## Zr6FeAl2 on a 6H-SiC(0001) substrate
r²SCAN with HSE06 band edges results
remark: this method failed its lab check
electron barrier: 0.73 eV
hole barrier: 2.18 eV

## GdB2 on a diamond(001) substrate
r²SCAN with HSE06 band edges results
remark: this method failed its lab check; 4f levels left out
electron barrier: 4.07 eV
hole barrier: 1.22 eV

## cubic Ta3Al2C(100) contact to HfO2(010) (Pbca)
r²SCAN+rVV10 with HSE06 band edges results
remark: this method failed a lab check: a barrier's change between two metals on one substrate
electron barrier: 1.37 eV
hole barrier: 4.64 eV

## cubic FeCo(110) contact to tetragonal AlInAs2(100) [zincblende (110)]
r²SCAN+rVV10 with HSE06 band edges results
remark: this method failed a lab check: a barrier's change between two metals on one substrate
electron barrier: 0.27 eV
hole barrier: 1.13 eV

## tetragonal Fe2B(211) contact to monoclinic As2Te3(201)
r²SCAN+rVV10 with HSE06 band edges results
remark: this method failed a lab check: a barrier's change between two metals on one substrate
electron barrier: 0.19 eV
hole barrier: 0.47 eV

## amorphous Ta0.8Si0.2O2.4 deposited on GaN
r²SCAN with hybrid band edges results
remark: a learned potential made the glass; this method failed a lab check: barrier for electrons
electron barrier: 1.344 eV

## ScIn3 on an AlN(10-10) substrate
r²SCAN with HSE06 band edges results
remark: this method failed its lab check
electron barrier: 2.10 eV
hole barrier: 3.50 eV

## cubic Th(111) contact to trigonal La2O2S(0001)
r²SCAN+rVV10 with HSE06 band edges results
remark: this method failed a lab check: a barrier's change between two metals on one substrate
electron barrier: 0.52 eV
hole barrier: 3.56 eV